DFT results

Crystal  Space group  Method  Result
LaRuIrGe2  I-4m2, #119  DFT-r2SCAN  minimum iridium–germanium bond distance d_min 2.45 Å; minimum ruthenium–germanium bond distance d_min 2.45 Å; minimum lanthanum–germanium bond distance d_min 3.30 Å
AmHf(BO3)2  R-3c  DFT-r2SCAN  minimum boron–oxygen bond distance d_min 1.37 Å; minimum hafnium–oxygen bond distance d_min 2.08 Å; minimum americium–oxygen bond distance d_min 2.58 Å
CuP3O9  P2_12_12_1, #19  DFT-r2SCAN  minimum phosphorus–oxygen bond distance d_min 1.48 Å; minimum copper–oxygen bond distance d_min 1.95 Å
LaGa2Sn2  Cmcm, #63  DFT-r2SCAN  Ga–Ga nearest-neighbor distance 2.64 Å; minimum gallium–tin bond distance d_min 2.96 Å; minimum lanthanum–gallium bond distance d_min 3.21 Å; Sn–Sn nearest-neighbor distance 3.34 Å
CaLa2Rh  R3m  DFT-r2SCAN  minimum lanthanum–rhodium bond distance d_min 2.85 Å; Ca–Ca nearest-neighbor distance 4.13 Å
Y5Ni2Zn  I4/mcm, #140  DFT-r2SCAN  Ni–Ni nearest-neighbor distance 2.71 Å; minimum yttrium–nickel bond distance d_min 2.85 Å; minimum yttrium–zinc bond distance d_min 3.21 Å
GdFe4P12  Im-3  DFT-r2SCAN  minimum iron–phosphorus bond distance d_min 2.24 Å; minimum gadolinium–phosphorus bond distance d_min 2.97 Å
C16H12N4O4Zn  C2/c, #15  r2SCAN+rVV10  minimum carbon–hydrogen bond distance d_min 1.08 Å; minimum carbon–oxygen bond distance d_min 1.24 Å; minimum carbon–nitrogen bond distance d_min 1.32 Å; C–C nearest-neighbor distance 1.33 Å; minimum zinc–oxygen bond distance d_min 1.97 Å
Fe4GaSb12  Im-3, #204  DFT-r2SCAN  minimum iron–antimony bond distance d_min 2.58 Å; minimum gallium–antimony bond distance d_min 3.43 Å
Sr2Pd3In2  C2/m, #12  DFT-r2SCAN  minimum palladium–indium bond distance d_min 2.72 Å; Pd–Pd nearest-neighbor distance 2.89 Å; minimum strontium–palladium bond distance d_min 3.16 Å
Ag4Hg3Sn2Se9  P1, #1  r2SCAN+rVV10  minimum mercury–selenium bond distance d_min 2.49 Å; minimum tin–selenium bond distance d_min 2.53 Å; minimum silver–selenium bond distance d_min 2.58 Å
Hf4FeRu3  Pmmm, #47  DFT-r2SCAN  minimum hafnium–iron bond distance d_min 2.74 Å; minimum hafnium–ruthenium bond distance d_min 2.77 Å
Y4Rh3Pd  P4/mmm, #123  DFT-r2SCAN  minimum yttrium–rhodium bond distance d_min 2.96 Å; minimum yttrium–palladium bond distance d_min 2.99 Å
Hf2ZrGaN  Cmcm  DFT-r2SCAN  minimum hafnium–nitrogen bond distance d_min 2.25 Å; minimum zirconium–nitrogen bond distance d_min 2.27 Å; minimum zirconium–gallium bond distance d_min 2.80 Å
Hg3TeO6  Ia-3  DFT-r2SCAN  minimum tellurium–oxygen bond distance d_min 1.94 Å; minimum mercury–oxygen bond distance d_min 2.05 Å
Ca3Co4Ga4  I-43m  DFT-r2SCAN  minimum cobalt–gallium bond distance d_min 2.35 Å; minimum calcium–gallium bond distance d_min 3.04 Å
La2Ge3  P-1  DFT-r2SCAN  Ge–Ge nearest-neighbor distance 2.52 Å; minimum lanthanum–germanium bond distance d_min 3.02 Å
FeCuSb6  C2/m, #12  DFT-r2SCAN  minimum iron–antimony bond distance d_min 2.52 Å; minimum copper–antimony bond distance d_min 2.62 Å
PtGa2Br8  C2/m, #12  r2SCAN+rVV10  minimum gallium–bromine bond distance d_min 2.27 Å; minimum platinum–bromine bond distance d_min 2.44 Å
SrPtSn2  Immm, #71  DFT-r2SCAN  minimum platinum–tin bond distance d_min 2.70 Å; minimum strontium–tin bond distance d_min 3.26 Å; minimum strontium–platinum bond distance d_min 3.52 Å
MgPd7Pt4  P-1, #2  DFT-r2SCAN  minimum magnesium–palladium bond distance d_min 2.73 Å; Pd–Pd nearest-neighbor distance 2.74 Å; minimum palladium–platinum bond distance d_min 2.75 Å
V4IrGaC2  P-6m2, #187  DFT-r2SCAN  minimum vanadium–carbon bond distance d_min 2.00 Å; minimum vanadium–iridium bond distance d_min 2.68 Å; minimum vanadium–gallium bond distance d_min 2.69 Å
La2Ni2Al  P4/mbm, #127  DFT-r2SCAN  Ni–Ni nearest-neighbor distance 2.56 Å; minimum lanthanum–nickel bond distance d_min 2.84 Å; minimum nickel–aluminum bond distance d_min 2.92 Å
Sc8Ni2Au  C2/m, #12  DFT-r2SCAN  minimum scandium–nickel bond distance d_min 2.53 Å; minimum scandium–gold bond distance d_min 2.85 Å; Sc–Sc nearest-neighbor distance 3.09 Å